{"formula": "V3FeRh2", "sg": "Cmmm", "xc": "r2SCAN", "electronic density of states at the Fermi level N(E_F) [per eV per atom]": 0.95}
{"formula": "Cu3Ag4", "sg": "I4mm", "xc": "r2SCAN", "interband ε_2 at 0.5 eV": 36, "interband ε_2 at 0.75 eV": 12, "interband ε_2 at 1 eV": 4.1, "interband ε_2 at 1.25 eV": 1.9, "interband ε_2 at 1.5 eV": 1.1, "interband ε_2 at 2 eV": 2.6}
{"formula": "Sc3Cu4Ge2Si2", "sg": "Immm", "xc": "r2SCAN", "Ge quadrupolar coupling magnitude [MHz]": 32.9, "frequency of the uppermost Ge NQR line [MHz]": 5.45, "electric field gradient V_zz at Si [×10²¹ V/m²]": 2.01, "electric field gradient asymmetry η at the silicon nucleus": 0.39}
{"formula": "KLiScBr5", "sg": "C2/c", "xc": "r2SCAN+rVV10", "cell volume per atom [Å³/atom]": 30.4}
{"formula": "C8H8AgF3N4O3S", "sg": "P-1", "xc": "r2SCAN+rVV10", "m_h at 12° to the (100) plane normal [m₀]": 11, "effective mass of holes at an angle of 10° to [01−1] [m₀]": 28, "effective mass of holes at an angle of 11° to [011] [m₀]": 38}
{"formula": "BaAu2GeTe2Se2", "sg": "C2", "xc": "r2SCAN+rVV10", "mean energy of the filled selenium 4p states measured from the valence band edge [eV]": -3.21}
{"formula": "NdPd2Si", "sg": "Pnma", "xc": "r2SCAN", "real relative permittivity (n² − k²) at 633 nm": -0.43, "ε″(633 nm)": 21}
{"formula": "H2Te2S4", "sg": "P1", "xc": "r2SCAN+rVV10 shifted to the HSE06 gap", "calculated absorption onset relative to the band gap [eV]": 0.23, "threshold energy for direct absorption of 10 per micrometer [eV]": 2.45, "optical absorption coefficient for vertical transitions at a wavelength of 589 nm [per μm]": 0.00, "maximum theoretical PV efficiency for a 0.5-micrometer-thick absorber (direct absorption only) [%]": 16.2}
{"formula": "Hf3Zr2Mn", "sg": "Cmmm", "xc": "r2SCAN", "real relative permittivity (n² − k²) at 633 nm": 2.8, "ε″(633 nm)": 24}
{"formula": "FrRhF6", "sg": "R-3", "xc": "r2SCAN", "E_f [eV/atom]": -2.07}
{"formula": "InGa2Sn4", "sg": "Cmmm", "xc": "r2SCAN", "electronic density of states at the Fermi level N(E_F) [per eV per atom]": 0.48}
{"formula": "Rb3Ba2RhO6", "sg": "C2/m", "xc": "HSE06", "calculated smallest direct gap [eV]": 1.62}
{"formula": "Ni3IrGe2", "sg": "Pmc21", "xc": "r2SCAN", "incompressibility [GPa]": 211}
{"formula": "BaRuAuP", "sg": "P4/nmm", "xc": "r2SCAN", "Ba 5p orbital occupancy per atom": 6.0, "Ba 5p-band center vs. E_F (occupied states) [eV]": -14.10, "Ru 4d orbital occupancy per atom": 7.6, "Ru 4d-band center vs. E_F (occupied states) [eV]": -2.90, "Au 5d orbital occupancy per atom": 9.8, "Au 5d-band center vs. E_F (occupied states) [eV]": -4.45}
{"formula": "NdTbCl3", "sg": "C2/m", "xc": "r2SCAN+rVV10 shifted to the HSE06 gap", "static refractive index n(0)": 2.77, "electronic contribution to the dielectric constant": 7.68, "refractive index at a wavelength of 589 nm": 2.26, "long-wavelength Δn": 0.317, "birefringence (λ = 589 nm)": 1.036, "threshold energy for direct absorption of 1 per micrometer [eV]": 1.22}
{"formula": "TiTaPd", "sg": "P4/nmm", "xc": "r2SCAN", "spectral reflectance R(λ) at 450 nm [%]": 56, "spectral reflectance R(λ) at 550 nm [%]": 62, "spectral reflectance R(λ) at 633 nm [%]": 59, "spectral reflectance R(λ) at 650 nm [%]": 58}
{"formula": "Tl3Mn2Cl7", "sg": "I4/mmm", "xc": "r2SCAN+U+rVV10 shifted to the HSE06 gap", "static refractive index n(0)": 1.97, "electronic contribution to the dielectric constant": 3.88, "refractive index at a wavelength of 589 nm": 2.02, "long-wavelength Δn": 0.022, "birefringence (λ = 589 nm)": 0.025, "Abbe number": 26}
{"formula": "MgAgZn", "sg": "P-6m2", "xc": "r2SCAN", "E_f [eV/atom]": -0.12}
{"formula": "Pd7BiP2", "sg": "I4/mmm", "xc": "r2SCAN", "energy width ΔE of the hyperbolic window [eV]": 0.07, "mean imaginary part of the interband dielectric function from 800 to 2500 nm": 40}
{"formula": "beta-brass (CuZn)", "xc": "r2SCAN", "interband ε_2 at 0.5 eV": 0.13, "interband ε_2 at 0.75 eV": 0.05, "interband ε_2 at 1 eV": 0.03, "interband ε_2 at 1.25 eV": 0.02, "interband ε_2 at 1.5 eV": 0.02, "interband ε_2 at 2 eV": 0.02}
{"formula": "Hf6RuBi2", "sg": "P-62m", "xc": "r2SCAN", "interband ε_2 at 0.5 eV": 61, "interband ε_2 at 0.75 eV": 36, "interband ε_2 at 1 eV": 31, "interband ε_2 at 1.25 eV": 26, "interband ε_2 at 1.5 eV": 26, "interband ε_2 at 2 eV": 21}
{"formula": "ZrPd5Au6", "sg": "Cmmm", "xc": "r2SCAN", "Zr 4d orbital occupancy per atom": 2.8, "Zr 4d-band center vs. E_F (occupied states) [eV]": -3.63, "Pd 4d orbital occupancy per atom": 9.4, "Pd 4d-band center vs. E_F (occupied states) [eV]": -2.44, "Au 5d orbital occupancy per atom": 9.7, "Au 5d-band center vs. E_F (occupied states) [eV]": -4.61}
{"formula": "Ta2CrRu", "sg": "P4/mmm", "xc": "r2SCAN", "calculated band gap in the presence of spin-orbit coupling [eV]": 0.00}
{"formula": "Zr4RhCu", "sg": "Cmmm", "xc": "r2SCAN", "C_abs/V of a small sphere in water (400–700 nm) [μm²/μm³]": 14, "C_abs/V of a small sphere in water (700–1350 nm) [μm²/μm³]": 3.8}
{"formula": "TlHCl4", "sg": "C2/c", "xc": "r2SCAN+rVV10", "mean energy of the filled chlorine 3p states measured from the valence band edge [eV]": -1.14}
{"formula": "HgMn4Cl8", "sg": "C2/m", "xc": "r2SCAN+U shifted to the HSE06 gap", "threshold energy for direct absorption of 1 per micrometer [eV]": 3.10, "calculated absorption onset relative to the band gap [eV]": 0.26, "threshold energy for direct absorption of 10 per micrometer [eV]": 4.16, "optical absorption coefficient for vertical transitions at a wavelength of 589 nm [per μm]": 0.00, "maximum theoretical PV efficiency for a 0.5-micrometer-thick absorber (direct absorption only) [%]": 2.0}
{"formula": "NbAuBi", "sg": "I4/mmm", "xc": "r2SCAN", "λ_dip (reflectance) [nm]": 620, "R_min at the reflectivity dip [%]": 48}
{"formula": "Sc3Pd5Ag", "sg": "P6_3/mcm", "xc": "r2SCAN", "mean imaginary part of the interband dielectric function from 800 to 2500 nm": 21}
{"formula": "KCdNiCl6", "sg": "C2", "xc": "r2SCAN+U+rVV10", "total magnetic moment per atom [Bohr magnetons per atom]": 0.00}
{"formula": "HfTi2Ni3PdAs4", "sg": "Pm", "xc": "r2SCAN", "ħω_p [eV]": 1.07, "Fermi velocity v_F (rms) [×10⁵ m/s]": 1.89, "product of resistivity and mean free path [×10⁻¹⁶ Ω m²]": 89.5, "min. plasma freq. [eV]": 0.87, "largest principal value of ω_p [eV]": 1.22, "resistivity–mean free path product along the best axis [×10⁻¹⁶ Ω m²]": 72.6}
{"formula": "Sr2Ag6Al3", "sg": "R-3c", "xc": "r2SCAN", "average partial charge on strontium by Bader partitioning [e]": 1.41, "average partial charge on silver by Bader partitioning [e]": -0.92, "average partial charge on aluminum by Bader partitioning [e]": 0.89}
{"formula": "Rh5Pt4Ga4", "sg": "I4/m", "xc": "r2SCAN", "Ga 4p orbital occupancy per atom": 2.1, "Ga 4p-band center vs. E_F (occupied states) [eV]": -4.30}